First-principles data

Q: What does r2SCAN give for Al2AsSb (space group R3m)?
A: The volume is 26.1 Å³ per atom.

Task: estimate the r2SCAN+D3(BJ)-ATM result for In6WO12 (space group R-3) (+3% biaxial strain parallel to (0001)) (remark: without LO-TO splitting).
Answer: top optical phonon 818 cm⁻¹

Task: estimate the HSE06 result for BaAuAl2Ge (space group I4mm).
Answer: lowest optical phonon at the zone centre (negative if imaginary) 84.43 cm⁻¹

Q: What does r2SCAN give for Rb2Li2SnO4 (space group C2/m)?
A: The lowest optical phonon at the zone centre (negative if imaginary) is 63.19 cm⁻¹, the mean electronic relative permittivity is 3.310 and the long-wavelength refractive index (mean over directions) is 1.819.

Q: What does rSCAN give for CdO (space group R3m) (+1% uniaxial strain parallel to [0001]) (remark: doubtful: the gap is so narrow that the bands may be crossed or inverted)?
A: The computed smallest direct gap is 0.092 eV.
As measured, unstrained CdO (Fm-3m) has a smallest direct gap of 2.3 eV (approximate).

Task: estimate the r2SCAN result for MgCd2S2Se (space group Imm2).
Answer: static permittivity 8.2

Task: estimate the HSE06 result for AuCuIn2Te4 (space group I-42m) (on the lattice of AgCuIn2Te4).
Answer: computed smallest direct gap 0.396 eV

Q: What does optB88-vdW give for Ba2IrZnN (space group P4/mmm)?
A: The energy of formation is -0.65 eV per atom.